Calculated properties

compound  system  theory  remark  core-level Ga 2p3/2 binding-energy shift (relative to the substrate's own line) [eV]
clean amorphous InGaZnO₄ surface  surface Ga atom (bonded to 3 O, and to F of the adsorbate; 1.7 Å below the adsorbate-free surface's top heavy atom; one of 2 alike) beside reacted NF3 (split into NO (with O from the slab, on O), F (on In and Zn) and 2 × F (on Ga)), at a coverage of 0.86/nm²  PBEsol ΔSCF on r2SCAN+rVV10 geometries  its lab check passed, but had no case like this; one small patch, and a learned potential made the glass; other products may be lower  -0.10